First-principles data

HSEsol predicts that the (0 0 1) face of monoclinic zirconium dioxide in P21/c (film 10.6 angstroms in thickness) (remark: doubtful: the cells may differ in a second way, such as a distortion that only some of them made, so their differences needn't come from the stated change) has a VBM depth below vacuum of 8.2 eV.

GGA-PBEsol gives the (11-20) face of Au1 Cu1 Sn2 in P312 (film 11.0 angstroms in thickness) a specific surface energy of 0.8 J m⁻².

LAK predicts that N3 Nb2 Ta4 in C2/m (remark: doubtful: it includes the strain energy of another functional's geometry) has a formation enthalpy of -1.0 eV per atom.

GGA-PBEsol gives Bi2 Fe1 Mn1 O6 in R3 a formation enthalpy of -1.4 eV per atom.

r²SCAN gives a neutral Te-on-Se antisite (3-fold site) in a sheet of Bi4Te3Se3 (20-atom cell) (remark: doubtful) a VBM depth below vacuum of 5.9 eV.

PET-OMAD-S (machine-learned potential) gives ordered Hf0.5Ti0.5Si2 in Amm2 (remark: without LO-TO splitting) a maximum zone-center phonon frequency (no LO-TO splitting) of 446 cm-1.

GGA-PBEsol predicts that a neutral zinc vacancy defect in ordered NiZnSb0.5As0.5 in P4mm (24-atom supercell, referenced to the pure elements) (remark: doubtful) has a defect formation enthalpy ΔHf of 0.9 eV.

GGA-PBEsol gives the (100) surface of TiTaGe2Si2 in C2 (6.4 Å film) a work function Φ of 4.3 eV.

GGA-PBEsol gives ordered Cd0.5Hg0.5Te in R3m a formation enthalpy of -0.3 eV per atom.

PBE+D3(BJ) predicts that Bi substituting for Te in trigonal Te in P3121 (1 in 27) (remark: doubtful: the k-mesh, or the interpolation on it, may be too coarse) has a lattice parameter a of 4.407 Å, a lattice parameter c of 5.783 Å and a relative change in mean atomic volume of -0.313 %.

LDA gives a neutral Mn-on-Ti antisite in pyrophanite (MnTiO3) in R-3 (40-atom cell) a total spin moment ms of the cell of 3 Bohr magnetons and a largest on-site spin moment of 4.598 Bohr magnetons.

LDA predicts that a neutral W-on-Mo antisite (site 3 of 3) in W3Mo5N8 in Cm (32-atom cell, from the pure elements) (remark: doubtful: it includes the strain energy of another functional's geometry) has a defect formation enthalpy ΔHf of 0.4 eV.